Computed values

CsAgSnF6 in P312; r2SCAN with independent particles and HSE06's gap, at long wavelengths; independent-particle birefringence Δn in the long-wavelength limit 0.008; index of refraction n(λ → ∞) at the independent-particle level 1.42
Cu2HgBr2 in No. 139; r2SCAN; smallest direct gap of the r2SCAN band structure underlying the model 1.63 eV
CaTb2S4 in No. 122, non-spin-polarized; r2SCAN; bulk elastic modulus 74 GPa
Nb2VN3 in P-62m; r2SCAN; magnetic moment 0.00 μB/atom
Li2NiZnGa2 in No. 164; r2SCAN; magnetic moment 0.00 μB/atom
LiNi3O4 in Cmmm; r2SCAN+U; crystallographic density D_x 5.82 g/cm3; energy above the convex hull of competing phases 15 meV/atom; Fermi-level density of states 0.06 per eV per atom
Na2SrHgSb2 in No. 26; r2SCAN; crystallographic density D_x 5.42 g/cm3; energy above the convex hull of competing phases -25 meV/atom; cohesive energy 2.30 eV per atom
ordered LiBa0.75Ca0.25As in No. 194; r2SCAN; cell volume per atom 25.8 Å3/atom